Calculated properties

The (10-11) facet of beta-WSi₂ (terminated by a half layer of Si over Si, from the bulk band edges) was studied in HSE, where its EA equals 4.20 eV.
The (100) surface of BaSm2PtO5 (P4/mbm) (ending in Sm over 2 O, from the bulk band edges) was studied in r²SCAN (remark: The ionisation energy lies outside the usual range, so it may be wrong; 4f levels left out), where its EA equals -1.43 eV.
Within r²SCAN, the (110) facet of NaCaIrH₆ (No. 216) (terminated by 2 H over NaCaIrH₂, from the bulk band edges) is found to have an EA of 2.51 eV.
Within HSE, the (001) facet of Ge-III (terminated by a half layer of Ge over Ge, Ge, Ge and Ge, from the bulk band edges) is found to have an EA of 4.09 eV. Experimentally, Ge (Fd-3m) has an electron affinity of 4.2 eV (approximate, untreated surface before BaO adsorption, photoemission threshold).